Simulation summary

Formula; System; Method; Remark; log10[uptake rate on W(110) / uptake rate on SiO₂] at 150 °C; log10[uptake rate on W(110) / uptake rate on SiO₂] at 250 °C; log10[uptake rate on W(110) / uptake rate on SiO₂] at 350 °C
bare W(110) versus amorphous SiO2 with 4.1 OH per nm²; "initial uptake of (cyclopentadienyl)tris(dimethylamido)hafnium after the inhibitor benzotriazole (100 Pa; a full layer wherever it stays), precursor at 10 Pa"; transition-state theory on optB88-vdW//r2SCAN+rVV10 (no better than guessing on published processes); "r2SCAN+rVV10 missed its lab check on sticking probabilities; first steps on ideal surfaces, not a film's selectivity; one patch of a glass that a learned potential made; the slab has a lower form; this approach missed its lab check on selectivity; uptake on SiO2 is rough; uptake on W(110) is rough"; -8.3; -8.7; -8.3